Computed values

Q: What does RPBE against the same mixture relaxed again give for Hf₃SiC₂ [P6₃/mmc] (compare: mixture)?
A: The energy in RPBE above the mixture of its competing phases is 35 meV per atom.

Task: estimate the RPBE against the same mixture relaxed again result for HfMg₂N₂ [P3̄m1] (compare: mixture).
Answer: energy in RPBE above the mixture of its competing phases 91 meV per atom

Task: estimate the RPBE against the same mixture relaxed again result for V₃CAs [Cmcm] (compare: mixture).
Answer: energy in RPBE above the mixture of its competing phases -19 meV per atom